Computed values

At the hybrid DFT (HSE06) level, the (001) sillimanite-type lithium zinc fluorosulfate surface (outermost layer 2 O, subsurface Zn, from the bulk band edges) shows an electron affinity of 1.9 eV.
At the DFT (r2SCAN) level, the (110) surface of Hf2CuSi4 [Cmcm] (ending in Hf over Si, Si and Cu) shows a surface energy of 2.1 J m-2.
According to DFT (r2SCAN), Pt migration by the vacancy mechanism in ZrN [Fm-3m] (rock-salt, on Zr's site, paired with a vacancy of Zr) has a 3D migration energy barrier Em of 3.28 eV and an energy of the highest saddle point for an impurity jump of 3.28 eV.
At the DFT (r2SCAN) level, B on Si's site next to Zr on Si's site in α-quartz SiO2 [P3221] (remark: the host may rearrange around B_Si–Zr_Si(+1)) shows a (+/0) level relative to the valence band maximum of -0.15 eV.